The reaction [C6H5S]* + Ru(tmm)(CO)3 → [C6H5S]Ru(tmm)(CO)2* + CO (Ru(tmm)(CO)3 = tricarbonyl(trimethylenemethane)ruthenium) at a full inhibitor layer of benzenethiol (bound by PhSH → C6H5S* + ½ H2; 2.8 per nm²) on clean TiN(100) surface (slab cell with a surface area of 1.78 nm²) was studied in r2SCAN+rVV10 (remark: not checked against measurements; a higher saddle may lie on the way; a spectator ligand has slipped on or left its metal; an unconfirmed saddle), where its transition-state level, with the zero of energy at the separated reactants equals 0.98 eV. Within r2SCAN+rVV10, the reaction MoO2Cl2 → MoO2Cl* + Cl* at a full inhibitor layer of aniline (bound by aniline → C6H6N* + ½ H2; 2.6 per nm²), less one molecule per cell, on bare Mo(110) (1.54 nm² cell) (remark: not checked against measurements) is found to have a transition-state level, with the zero of energy at the separated reactants of -5.55 eV, a barrier height measured from the adsorbed state of 0.11 eV and a reaction energy from the separated reactants to the adsorbed products of -5.62 eV. Within r2SCAN on r2SCAN+rVV10 geometries, the reaction In-O + H2O → In-OH + H-O of one molecule with one In-O bond in glassy InGaZnO<sub>4</sub> (at one 2.09 Å bond picked as typical, with the attacked In bonded to 5 O, and the leaving O to 1 Ga, 1 Zn and 1 In at angles of 102° and 137° to the bond) (remark: barely checked against measurements; a learned potential made the glass; other bonds change too; probably about 0.2 eV too low, to judge by coupled cluster on molecules; the search is unsure in glasses with a metal; the attacked bond doesn't fully break) is found to have a TS energy (relative to the isolated molecule and bare glass) of 1.40 eV. The reaction O-H* + MoCl5 → O-MoCl4* + HCl at a full inhibitor layer of butanethiol (bound by BuSH + OH* → C4H9S* + H2O; 3.3 per nm²), less one molecule per cell, on amorphous HfO2 with 6.7 OH per nm² (1.19 nm² cell) was studied in r2SCAN+rVV10 (remark: not checked against measurements; one patch of a glass that a learned potential made), where its transition-state level, with the zero of energy at the separated reactants equals -1.20 eV. Within rev-vdW-DF2//r2SCAN+rVV10, the reaction O-H* + Ru(dmpd)2 → O-Ru(dmpd)* + Hdmpd (Ru(dmpd)2 = bis(2,4-dimethylpentadienyl)ruthenium) at a full inhibitor layer of acetic acid (bound by AcOH + OH* → C2H3O2* + H2O; 0.7 per nm²) on methylated amorphous SiO2 (a model of SiOCH), with 2.8 Si-CH3 and 1.4 OH per nm² (1.45 nm² cell) (remark: not checked against measurements; a higher saddle may lie on the way; from a constrained structure, not a true saddle; one patch of a glass that a learned potential made; the slab may have a lower form; the true top may be higher) is found to have a transition-state level, with the zero of energy at the separated reactants of 2.06 eV, a barrier height measured from the adsorbed state of 2.62 eV and a change in transition-state energy on inhibition, inhibited minus uninhibited, most favourable site on each surface of 1.55 eV. Within optB88-vdW//r2SCAN+rVV10, the reaction HfCl4 → HfCl3* + Cl* at a full inhibitor layer of methanethiol (bound by MeSH → CH3S* + ½ H2; 6.3 per nm²) on clean Ru(0001) (slab cell with a surface area of 1.57 nm²) (remark: not checked against measurements; an unconfirmed saddle) is found to have a transition-state level, with the zero of energy at the separated reactants of -0.29 eV, a barrier height measured from the adsorbed state of 0.59 eV and a change in transition-state energy on inhibition, inhibited minus uninhibited, most favourable site on each surface of 1.95 eV. The reaction [C2H5O]* + Ru(tmm)(CO)3 → [C2H5O]Ru(tmm)(CO)2* + CO (Ru(tmm)(CO)3 = tricarbonyl(trimethylenemethane)ruthenium) at a full inhibitor layer of ethanol (bound by EtOH + OH* → C2H5O* + H2O; 4.1 per nm²) on amorphous TiO<sub>2</sub> with 4.1 OH/nm² (slab cell with a surface area of 1.46 nm²) was studied in rev-vdW-DF2//r2SCAN+rVV10 (remark: not checked against measurements; an unconfirmed saddle; one patch of a glass that a learned potential made), where its transition-state level, with the zero of energy at the separated reactants equals 1.14 eV and its barrier height measured from the adsorbed state equals 1.74 eV. Within rev-vdW-DF2//r2SCAN+rVV10, the reaction Hf(NEtMe)4 → C12H31HfN4* + H* (by C-H scission; Hf(NEtMe)4 = tetrakis(ethylmethylamido)hafnium) at a full inhibitor layer of butanethiol (bound by BuSH → C4H9S* + ½ H2; 6.1 per nm²), less one molecule per cell, on clean Cu(111) (slab cell with a surface area of 1.48 nm²) (remark: not checked against measurements; an unconfirmed saddle) is found to have a transition-state level, with the zero of energy at the separated reactants of 1.85 eV, a barrier height measured from the adsorbed state of 2.43 eV and a change in transition-state energy on inhibition, inhibited minus uninhibited, most favourable site on each surface of 2.61 eV. The reaction Si-H* + MoO2Cl2 → Si-MoO2Cl* + HCl (with one of its O inserted into a bond of the surface) on Si(100) (2×1) reconstructed surface with every dimer atom capped by one H (slab cell with a surface area of 1.18 nm²) was studied in r2SCAN+rVV10 (remark: this method missed its lab check on barriers; a spin crossing wasn't calculated; a structure isn't fully relaxed; other bonds change too; the saddle may be that of another motion), where its transition-state level, with the zero of energy at the separated reactants equals 0.65 eV and its largest E<sub>a</sub> from a path minimum equals 1.21 eV. The reaction O-H* + MoCl5 → O-MoCl4* + HCl at a full inhibitor layer of hexafluoroacetylacetone (enol) (bound by Hhfac + OH* → C5HO2F6* + H2O; 2.7 per nm²) on amorphous Al2O3 with 7.2 OH per nm² (1.11 nm² cell) was studied in HSE06-D3(BJ)//r2SCAN+rVV10 (remark: not checked against measurements; one patch of a glass that a learned potential made; the slab has a lower form), where its transition-state level, with the zero of energy at the separated reactants equals 1.97 eV, its barrier height measured from the adsorbed state equals 2.44 eV, its change in transition-state energy on inhibition, inhibited minus uninhibited, most favourable site on each surface equals 3.42 eV, its reaction energy from the separated reactants to the adsorbed products equals 1.50 eV and its ΔE<sub>rxn</sub> (separated reactants → separated products) equals 0.90 eV. The reaction MoOF4 → MoOF3* + F* at a full inhibitor layer of acetylacetone (enol) (bound by Hacac → C5H7O2* + ½ H2; 2.7 per nm²) on clean W(110) (slab cell with a surface area of 1.48 nm²) was studied in rev-vdW-DF2//r2SCAN+rVV10 (remark: not checked against measurements; other bonds change too), where its transition-state level, with the zero of energy at the separated reactants equals -0.75 eV, its change in transition-state energy on inhibition, inhibited minus uninhibited, most favourable site on each surface equals 2.75 eV and its reaction energy from the separated reactants to the adsorbed products equals -1.72 eV. The reaction [C2H3O2]* + MoO2Cl2 → Cl* + [C2H3O2]MoO2Cl at a full inhibitor layer of acetic acid (bound by AcOH + OH* → C2H3O2* + H2O; 3.4 per nm²) on amorphous WO3 with 4.1 OH per nm² (a model of tungsten's native oxide) (1.46 nm² cell) was studied in HSE06-D3(BJ)//r2SCAN+rVV10 (remark: not checked against measurements; one patch of a glass that a learned potential made), where its transition-state level, with the zero of energy at the separated reactants equals 1.24 eV, its barrier height measured from the adsorbed state equals 2.30 eV, its reaction energy from the separated reactants to the adsorbed products equals -0.33 eV and its ΔE<sub>rxn</sub> (separated reactants → separated products) equals 0.12 eV. Within rev-vdW-DF2//r2SCAN+rVV10, the reaction O-H* + Ru(tmm)(CO)3 → O-Ru(CO)3(tmm·H)* (Ru(tmm)(CO)3 = tricarbonyl(trimethylenemethane)ruthenium) at a full inhibitor layer of ethanol (bound by EtOH + OH* → C2H5O* + H2O; 4.7 per nm²), less one molecule per cell, on amorphous Ta<sub>2</sub>O<sub>5</sub> with 4.7 OH/nm² (slab cell with a surface area of 1.27 nm²) (remark: not checked against measurements; one patch of a glass that a learned potential made; the slab has a lower form) is found to have a transition-state level, with the zero of energy at the separated reactants of 0.78 eV, a barrier height measured from the adsorbed state of 1.32 eV, a change in transition-state energy on inhibition, inhibited minus uninhibited, most favourable site on each surface of 0.45 eV and a reaction energy from the separated reactants to the adsorbed products of -0.55 eV. Within r2SCAN+rVV10, the ligand transfer F* + AlCl(CH3)2 → CH3* + AlFCl(CH3), which hands CH3 to a top Sn atom (originally bonded to 5 O and 1 F) on fluorinated (110) surface of rutile SnO<sub>2</sub> bearing 9.3 F atoms per nm² (A = 1.29 nm² per surface cell) (remark: this method missed its lab check on barriers; a barrierless path may exist; a higher saddle may lie on the way; a lower path may exist; much of the barrier may be the way back from a partly reacted state; other bonds change too; sensitive to the slab's thickness; the path was followed in a higher electronic state) is found to have a relative energy of the transition state, with the separated reactants as zero of -0.27 eV and a transition-state energy relative to the adsorbed products of 1.63 eV. The reaction O-H* + HfCl4 → O-HfCl3* + HCl at a full inhibitor layer of (dimethylamino)trimethylsilane (bound by SiMe3(NMe2) + H* → SiC3H9* + C2H7N; 2.0 per nm²), less one molecule per cell, on β-phase Si<sub>3</sub>N<sub>4</sub>(0001) covered by 6.0 OH and 6.0 NH per nm² (slab cell with a surface area of 1.50 nm²) was studied in HSE06-D3(BJ)//r2SCAN+rVV10 (remark: not checked against measurements; from a constrained structure, not a true saddle; the slab has a lower form), where its transition-state level, with the zero of energy at the separated reactants equals -0.46 eV, its barrier height measured from the adsorbed state equals 1.54 eV and its change in transition-state energy on inhibition, inhibited minus uninhibited, most favourable site on each surface equals -0.48 eV. The reaction Si-O + H2 → Si-H + H-O of one molecule with one Si-O bond in organosilicate glass (SiCOH) with one methyl group to three Si (modelled as Si30C10O55H30) (mean over 3 typical bonds) was studied in r2SCAN+rVV10 (remark: barely checked against measurements; the glass is a bond-switching model; probably about 0.2 eV too low, to judge by coupled cluster on molecules), where its TS energy (relative to the isolated molecule and bare glass) equals 2.64 eV and its activation energy relative to the molecule's lowest-energy state next to the bond equals 2.72 eV.